First-principles data

Formula & Space group & System & Theory & Result \\
\hline
PtNi$_{2}$Cu$_{2}$Al$_{5}$(11-20) surface & P3m1, No. 156 & 6.0 Å thick & LDA & work function Φ 4.8 eV \\
Pb$_{2}$ZrTiO$_{6}$ & P4mm, No. 99 & vanadium replacing Ti, 1-in-4 replacement & LDA & ΔE$_{sub}$ 2.3 eV \\
AlBNSb(11-20) surface & R3m, No. 160 & 10.2 Å thick & GGA-PBEsol & E$_{surf}$ 0.5 J m-2 \\
BaH2 & Pnma & (100) surface, 9.9 Å film & GGA-PBEsol & ionization potential 4.6 eV \\